Calculated properties

crystal, functional, remark, result
cyclic fragment cyclo[C(CH2CH3)(SiH2)CHCHCHCH] on the Si-terminated IrSi(011) slab (cell axes b < a < c), rev-vdW-DF2, this method missed its lab check, "formation energy (against CH4(g), SiH4(g) and H2(g)) 4.35 eV"
dissociation of Al(CH3CH(CH2)CH3)3Cl* into Al(CH3CH(CH2)CH3)2Cl* and CH3CH(CH2)CH3* on Al-terminated RuAl(100), RPBE//rev-vdW-DF2, "only an estimate, as no saddle converged", activation barrier from the adsorbed reactant 0.59 eV